- Nb-doped β-Ga2O3 (C2/m, 4.17% of Ga sites substituted, 1.6×10²¹ cm⁻³), periodically repeated neutral dopants, site with 6 O neighbors and point symmetry m, r2SCAN lattice constants of the pristine host, no SOC: TASK on r2SCAN geometries (remark: not checked against measurements; dopant states pin the Fermi level, so the carrier count is an estimate) theoretical mean energy of the majority-spin Nb d level in the gap (above the valence band edge) 3.93 eV, theoretical bottom of the majority-spin Nb d level in the gap (above the valence band edge) 3.88 eV, theoretical top of the majority-spin Nb d level in the gap (above the valence band edge) 3.96 eV, filling of the majority-spin Nb d level in the gap 100 %, share on Nb of the majority-spin Nb d level in the gap 82 %